SbAsTe₃ in #12 was studied in r²SCAN+D3(BJ), where its density equals 6.275 g/cm^3, its average nearest-neighbor distance equals 2.895 Å, its lattice parameter along the a axis equals 20.47 Å, its b-axis length equals 4.163 Å, its unit-cell edge length c equals 7.247 Å and its lattice parameter β (conventional cell) equals 96.59 °.
Within DFT-r2SCAN, HfV4C4P in I4/mmm is found to have a density of 6.928 g/cm^3, an average nearest-neighbor distance of 2.021 Å, a lattice parameter along the a axis of 3.208 Å, a unit-cell edge length c of 21.48 Å and a mean bond length between the V site and its 6 nearest neighbours of 2.214 Å.